Calculated properties

MgS3Se3Zn5 [P3m1, no. 156] by r2SCAN -> E_f -1.0 eV/atom